| Crystal | System | Functional | Remark | Result |
|---|---|---|---|---|
| amorphous In-Ga mixed oxide with a molar In-to-Ga ratio of 1:5 | O atom (bonded to 2 In and 1 Ga; to 1 In and 2 Ga without the defect; 2.41 Å from the defect) at an O vacancy (charge +2; the missing O was bonded to 1 In and 2 Ga; nearest metals Ga at 2.4 Å, Ga at 2.6 Å, In at 2.6 Å, In at 3.0 Å and Ga at 3.1 Å) | r²SCAN | such values missed their lab check; a learned potential made the glass; includes a lasting rearrangement of the glass | quadrupole coupling C_Q of ¹⁷O 4.95 MHz; field-gradient asymmetry η 0.12 |
| melt-quenched amorphous InGaZnO₄ (quench rate 3 K/ps) | O atom (bonded to 3 In; 3.54 Å from the defect) at an O vacancy holding one H (charge -1; as H on metal; the missing O was bonded to 1 In, 1 Ga and 2 Zn; nearest metals Zn at 1.3 Å, Ga at 1.9 Å, Zn at 1.9 Å, In at 2.6 Å and Ga at 3.2 Å) | LAK on r2SCAN geometries | such values missed their lab check; a learned potential made the glass; it may ionize in a larger cell; metals trap two of the electrons, and in HSE06 such forms are almost never as stable as charge +1 | quadrupole coupling C_Q of ¹⁷O 3.65 MHz |